DFT results

* orthorhombic Sc6Ni5Sn (Cmmm, orthorhombic): r2SCAN avg. Im ε_inter for λ from 800 to 2500 nm 19
* trigonal Ti3NbIn2C2 (P3m1, trigonal): r2SCAN avg. Im ε_inter for λ from 800 to 2500 nm 32
* tetragonal Ta5Ga3 (I4/mcm, tetragonal): r2SCAN avg. Im ε_inter for λ from 800 to 2500 nm 28
* orthorhombic Sr2Ga3Ge (Fmmm, orthorhombic): r2SCAN avg. Im ε_inter for λ from 800 to 2500 nm 12
* tetragonal V5W4Rh (P4/mmm, tetragonal): r2SCAN avg. Im ε_inter for λ from 800 to 2500 nm 65
* ω-phase FeCu2Al7: r2SCAN avg. Im ε_inter for λ from 800 to 2500 nm 39
* Ti4Ga2CN (P-3m1): r2SCAN avg. Im ε_inter for λ from 800 to 2500 nm 29
* PdPtB (Pmn21): r2SCAN avg. Im ε_inter for λ from 800 to 2500 nm 10
* orthorhombic NiGe2P3 (Imm2, orthorhombic): r2SCAN avg. Im ε_inter for λ from 800 to 2500 nm 15
* monoclinic InTiS2 (C2/m, monoclinic): r2SCAN avg. Im ε_inter for λ from 800 to 2500 nm 17
* tetragonal Ni2CuAl3 (P4/mmm, tetragonal): r2SCAN avg. Im ε_inter for λ from 800 to 2500 nm 18
* tetragonal Rh2ZrIn (I4/mmm, tetragonal): r2SCAN avg. Im ε_inter for λ from 800 to 2500 nm 18